{"formula": "hexagonal In2AgLa6", "sg": "P-62m, no. 189", "xc": "r²SCAN", "electrons per atom (filled shells, In 5s)": 1.2, "band centre from the Fermi level (filled shells, In 5s) [eV]": -5.16, "electrons per atom (filled shells, In 5p)": 2.1, "band centre from the Fermi level (filled shells, In 5p) [eV]": -1.21}
{"formula": "tetragonal AlGa2Ti4Ge5", "sg": "I-4m2, no. 119", "xc": "r²SCAN", "electrons per atom (filled shells, Ti 3d)": 3.0, "band centre from the Fermi level (filled shells, Ti 3d) [eV]": -1.68, "electrons per atom (filled shells, Ga 4s)": 1.1, "band centre from the Fermi level (filled shells, Ga 4s) [eV]": -6.50, "electrons per atom (filled shells, Ga 4p)": 2.2, "band centre from the Fermi level (filled shells, Ga 4p) [eV]": -3.72}
{"formula": "brown phase CuNd2BaO5", "xc": "r2SCAN+U", "electrons per atom (filled shells, Ba 5p)": 5.9, "band centre from the valence band top (filled shells, Ba 5p) [eV]": -11.61, "electrons per atom (filled shells, Nd 5d)": 1.3, "band centre from the valence band top (filled shells, Nd 5d) [eV]": -2.81, "electrons per atom (filled shells, Cu 3d)": 9.2, "band centre from the valence band top (filled shells, Cu 3d) [eV]": -4.08}
{"formula": "cubic ZnPdIrZr", "sg": "F-43m, no. 216", "xc": "r²SCAN", "electrons per atom (filled shells, Zn 3d)": 10, "band centre from the Fermi level (filled shells, Zn 3d) [eV]": -7.31}
{"formula": "monoclinic RhCoLa2O6", "sg": "C2/m, no. 12", "xc": "r2SCAN+U", "electrons per atom (filled shells, Rh 4d)": 7.0, "band centre from the Fermi level (filled shells, Rh 4d) [eV]": -3.32, "electrons per atom (filled shells, O 2p)": 4.9, "band centre from the Fermi level (filled shells, O 2p) [eV]": -3.41}
{"formula": "monoclinic IrCo5", "sg": "C2/m, no. 12", "xc": "r²SCAN", "electrons per atom (filled shells, Co 3d)": 7.7, "band centre from the Fermi level (filled shells, Co 3d) [eV]": -3.30, "electrons per atom (filled shells, Ir 5d)": 8.1, "band centre from the Fermi level (filled shells, Ir 5d) [eV]": -3.63}
{"formula": "rhombohedral Pt6Ba2BAs", "sg": "R-3m, no. 166", "xc": "r²SCAN", "electrons per atom (filled shells, As 4s)": 1.6, "band centre from the Fermi level (filled shells, As 4s) [eV]": -12.49, "electrons per atom (filled shells, As 4p)": 3.7, "band centre from the Fermi level (filled shells, As 4p) [eV]": -4.76}
{"formula": "orthorhombic Zn2Y2Ca", "sg": "Cmcm, no. 63", "xc": "r²SCAN", "electrons per atom (filled shells, Y 4d)": 2.5, "band centre from the Fermi level (filled shells, Y 4d) [eV]": -1.25, "electrons per atom (filled shells, Zn 3d)": 10, "band centre from the Fermi level (filled shells, Zn 3d) [eV]": -7.15}